solid Re(C12H21N2)O3 (C12H21N2 has SMILES Cc1c(C(C)(C)C)n[n-]c1C(C)(C)C) (crystal of discrete molecules packed in P21/c, 4 f.u. in the primitive cell) was studied in rev-vdW-DF2, where its average Re–O bond length equals 1.738 Å, its average Re–N bond length equals 2.079 Å, its shortest intermolecular d(C···H) equals 2.69 Å, its shortest intermolecular d(O···N) equals 2.98 Å, its minimum intermolecular H–H distance equals 2.25 Å and its minimum intermolecular Re–Re distance equals 3.94 Å.